First-principles data

Crystal	Case	Theory	Remark	Trap energy E$_T$ − E$_V$ for the +1/0 transition, with E$_V$ of 4H-SiC [eV]	Trap energy E$_T$ − E$_V$ for the 0/-1 transition, with E$_V$ of 4H-SiC [eV]
a Si dangling bond (backed by two C and one N) near the interface of nitrided SiO2 on 4H-SiC(11-20)	0.7 Å into the 4H-SiC from interface 1	HSE	one site in one model; this method failed its lab check	1.39	2.76